Calculated properties

Crystal; Space group; Case; Theory; Remark; Result
bare Ir(111) slab; -; "C atom (bonded to 3 H and N; one of 10 alike) of intact adsorbed Ta(NMe2)5, coverage = 0.98/nm2"; r²SCAN on r²SCAN+rVV10 geometries; partly dissociated, with a bond stretched by over 18%; "ground-state partial charge on C from Bader analysis 0.41 e; initial-state ΔBE(C 1s) range across like atoms (max − min) 0.45 eV"
bare Mo(110) slab; -; C atom (bonded to 3 H and C) of intact adsorbed HexSH, coverage = 0.89/nm2; r²SCAN on r²SCAN+rVV10 geometries; at best metastable, as a reacted form is lower; ground-state partial charge on C from Bader analysis 0.01 e
Cu; Fm-3m; interstitial C at the coherent twin boundary on (111); r²SCAN; -; "net atomic charge of C from Bader analysis, lowest-energy site in the fault -1.01 e; nearest-neighbor distance of C at the most stable fault site 1.907 angstrom; carbon Bader net charge away from the fault (bulk-like site) -1.01 e; nearest-neighbor distance of C far from the fault 1.906 angstrom; ΔV_rel at a site remote from the fault plane 9.6 Å^3"
Ru(0001), with a quarter layer of O in hcp hollows (2×2); -; "C atom (bonded to 2 C, and to 2 Ru of the surface; one of 2 alike) of intact adsorbed 3-hexyne, coverage 0.99 per nm²"; r²SCAN on r²SCAN+rVV10 geometries; -; "ground-state partial charge on C from Bader analysis -0.26 e; final-state Bader charge of C, including the core-hole charge -1.15 e; core-hole-induced increase in the adsorbate's Bader electron count (overestimates CT) 1.00"
OH-terminated amorphous SiO2 (4.1 OH nm⁻²); -; "C atom (in a molecule with no bond to the surface; bonded to 3 H and N; one of 4 alike) of intact adsorbed SiMe2(NMe2)2, coverage = 0.69/nm2"; r²SCAN on r²SCAN+rVV10 geometries; "one small patch, and a learned potential made the glass; the surface is metastable, as it has a lower form"; "ground-state partial charge on C from Bader analysis 0.33 e; final-state Bader charge of C, including the core-hole charge -0.78 e; core-hole-induced increase in the adsorbate's Bader electron count (overestimates CT) 0.07; initial-state ΔBE(C 1s) range across like atoms (max − min) 0.29 eV"
OH-terminated amorphous HfO2 (6.7 OH nm⁻²); -; C atom (bonded to H, O and C) of intact adsorbed benzaldehyde, coverage = 0.84/nm2; r²SCAN on r²SCAN+rVV10 geometries; one small patch, and a learned potential made the glass; ground-state partial charge on C from Bader analysis 0.92 e
bare (100)-oriented silicon surface with asymmetric dimers in a primitive (2×2) pattern; -; "C atom (bonded to N and 2 C; one of 2 alike) of intact adsorbed benzotriazole, coverage = 0.85/nm2"; r²SCAN on r²SCAN+rVV10 geometries; less sure, as electrons probably drifted into a level that the hole pulls down; "final-state Bader charge of C, including the core-hole charge -0.77 e; core-hole-induced increase in the adsorbate's Bader electron count (overestimates CT) 0.41"
hydroxylated α-Al2O3(0001) slab carrying 15.3 bridging OH groups per square nanometer of surface; -; "C atom (in C8H11O2Si; bonded to 3 H and O; one of 2 alike) of the adsorbed product of the step O-H* + SiPh(OMe)3 → O-SiPh(OMe)2* + MeOH, coverage = 0.73/nm2"; r²SCAN on r²SCAN+rVV10 geometries; the product may have lower forms; "ground-state partial charge on C from Bader analysis 0.52 e; final-state Bader charge of C, including the core-hole charge -0.57 e; core-hole-induced increase in the adsorbate's Bader electron count (overestimates CT) 0.09; initial-state ΔBE(C 1s) range across like atoms (max − min) 0.24 eV"
pristine C54 TiSi2(001); -; C atom (bonded to H and 2 C, and to Ti of the surface) of intact adsorbed HfCp(NMe2)3, coverage = 0.64/nm2; r²SCAN on r²SCAN+rVV10 geometries; "the thin slab distorts; the surface is metastable, as it has a lower form; partly dissociated, with a bond stretched by over 18%"; "ground-state partial charge on C from Bader analysis -0.17 e; final-state Bader charge of C, including the core-hole charge -1.34 e; core-hole-induced increase in the adsorbate's Bader electron count (overestimates CT) 0.55"
bare W(110); -; "C atom (in C8H13Pt; bonded to 3 C and Pt) of reacted Pt(MeCp)Me3 (split into C8H13Pt (on W) and CH3 (on W)), coverage 0.88 per nm²"; r²SCAN on r²SCAN+rVV10 geometries; other products may be lower; "ground-state partial charge on C from Bader analysis -0.10 e; final-state Bader charge of C, including the core-hole charge -1.07 e; core-hole-induced increase in the adsorbate's Bader electron count (overestimates CT) 0.82"
ZrN; No. 225; carbon trapped by the zirconium vacancy, C coordinated to 1 N, host N in off-lattice positions; r²SCAN; -; "C Bader charge -0.86 e; V_Bader(C) 9.3 Å^3"
bare RuAl(110) surface; -; "C atom (bonded to 3 H and Si; one of 3 alike) of intact adsorbed SiMe3Cl, coverage = 1.00/nm2"; r²SCAN on r²SCAN+rVV10 geometries; at best metastable, as a reacted form is lower; "ground-state partial charge on C from Bader analysis -0.73 e; initial-state ΔBE(C 1s) range across like atoms (max − min) 0.22 eV"